DFT results

Mo<sub>2</sub>N (I4<sub>1</sub>/amd, #141), freestanding 0.48-nm-diameter nanowire oriented along the [001] direction, 12-atom Mo<sub>8</sub>N<sub>4</sub> repeat unit by DFT (r2SCAN) (remark: magnetic here, unlike the bulk, perhaps spuriously) -> maximum magnetic moment per atomic site 0.13 Bohr magnetons, lowest site magnetic moment (largest moment taken as positive) -0.01 Bohr magnetons, signed sum of atomic magnetic moments in the 12-atom cell 0.96 Bohr magnetons